formula  symmetry  case  method  energy relative to the unstrained structure [meV atom⁻¹]  stress along the uniaxial loading direction (positive for tension) [GPa]
NiGe2  C2/m  +3% uniaxial strain along [100]  PET-OMat-S (machine-learned potential)  3.621  2.421